Computed values

PBE0 run on BaC2O4 (I4/mcm) finished: ΔH_f = -1.88 eV per atom